rSCAN gives PdIrTi6 (Pm-3, No. 200) (remark: doubtful: it includes the strain energy of another functional's geometry) a formation enthalpy of -0.48 eV atom⁻¹. rMS-RPBEl predicts that NbCdO3 (R-3, No. 148) (remark: doubtful: it includes the strain energy of another functional's geometry) has a formation enthalpy of -1.82 eV atom⁻¹. N12 gives RuSrTeO6 (P312, No. 149) a formation enthalpy of -1.53 eV atom⁻¹. SevenNet-0 (machine-learned potential) predicts that Hf2PbSrO6 (P4/mmm, No. 123) has a formation enthalpy of -2.99 eV atom⁻¹.